Q: What does DFT (PBEsol) give for ω-titanium?
A: The electron-phonon resistivity at 300 K is 50.8 micro-ohm cm.
When Ti (hexagonal) is measured, the resistivity is 42 μΩ cm (ideal (bulk) value).